{"formula": "regular As-As bond near the Al2O3/As-terminated GaAs(001) interface", "case": "1.5 Å into the GaAs from interface 2, the lower As-terminated (001) face of GaAs against Al2O3, total charge 0, reaction: As-As + H2O → As-OH + H-As", "xc": "HISS", "remark": "one path at one site in one model; the molecule starts bonded to another atom; may include a change elsewhere in the stack; not checked against measurements", "EIS − E(site⁰) − E(H2O, gas) [eV]": -1.22}
{"formula": "an O vacancy near the interface of HfO2/SiO2 on Si(001) (model 2)", "case": "2.6 Å into the amorphous SiO2 from interface 1, the upper (001) face of Si against SiO2, total charge 0, reaction: Si-Si + H2O → Si-OH + H-Si", "xc": "HISS", "remark": "one path at one site in one model; may include a change elsewhere in the stack; not checked against measurements", "EIS − E(site⁰) − E(H2O, gas) [eV]": -0.11, "energy at the top of the minimum-energy path relative to the unreacted neutral site and isolated H2O [eV]": 0.85, "formation energy of the final state from the neutral site and gas-phase H2O [eV]": -2.80}
{"formula": "regular Si–O bond near the SiO2/GaN(1-100) interface", "case": "1.3 Å into the amorphous SiO2 from interface 1, total charge 0, reaction: Si-O + H2O → Si-OH + H-O", "xc": "r²SCAN+rVV10", "remark": "one path at one site in one model; the bonds that change differ from those named; may include a change elsewhere in the stack; not checked against measurements", "EIS − E(site⁰) − E(H2O, gas) [eV]": -0.39, "energy at the top of the minimum-energy path relative to the unreacted neutral site and isolated H2O [eV]": 1.75, "formation energy of the final state from the neutral site and gas-phase H2O [eV]": -0.72}
{"formula": "regular Hf-O bond near the interface of orthorhombic HfO2(100) on amorphous SiO2", "case": "0.6 Å into the orthorhombic HfO2 from interface 1, total charge 0, reaction: Hf-O + H2O → Hf-OH + H-O", "xc": "r²SCAN", "remark": "one path at one site in one model; not checked against measurements", "EIS − E(site⁰) − E(H2O, gas) [eV]": -0.77, "formation energy of the final state from the neutral site and gas-phase H2O [eV]": -0.50}
{"formula": "O vacancy in the vicinity of the a-SiO2/a-La2O3 interface", "case": "5.9 Å into the amorphous SiO2 from interface 1, total charge 0, reaction: Si-Si + H2O → Si-OH + H-Si", "xc": "r²SCAN+rVV10", "remark": "one path at one site in one model; not checked against measurements", "EIS − E(site⁰) − E(H2O, gas) [eV]": -0.58, "energy at the top of the minimum-energy path relative to the unreacted neutral site and isolated H2O [eV]": 0.52, "formation energy of the final state from the neutral site and gas-phase H2O [eV]": -1.83}